Task: estimate the r²SCAN result for hexagonal Sc2BiTe in P63/mmc, hexagonal.
Answer: mean linear thermal expansion at 300 K in the full quasi-harmonic approximation by r2SCAN 13.7 10⁻⁶/K, share of the positive part of the expansion at 300 K that modes with a negative Grüneisen parameter cancel, by r2SCAN 0.00 %, lowest thermal expansion in any direction at 300 K by r2SCAN 12.3 10⁻⁶/K and highest thermal expansion in any direction at 300 K by r2SCAN 13.9 10⁻⁶/K

Task: estimate the r²SCAN result for strontianite (strontium carbonate) in Pnma, orthorhombic.
Answer: mean linear thermal expansion at 300 K in the full quasi-harmonic approximation by r2SCAN 20.8 10⁻⁶/K, share of the positive part of the expansion at 300 K that modes with a negative Grüneisen parameter cancel, by r2SCAN 0.00 %, lowest thermal expansion in any direction at 300 K by r2SCAN 9.4 10⁻⁶/K and highest thermal expansion in any direction at 300 K by r2SCAN 36.7 10⁻⁶/K

Task: estimate the r²SCAN result for rhombohedral ordered Ta0.5Nb0.5C in R-3m, rhombohedral.
Answer: mean linear thermal expansion at 300 K in the full quasi-harmonic approximation by r2SCAN 6.5 10⁻⁶/K and share of the positive part of the expansion at 300 K that modes with a negative Grüneisen parameter cancel, by r2SCAN 0.00 %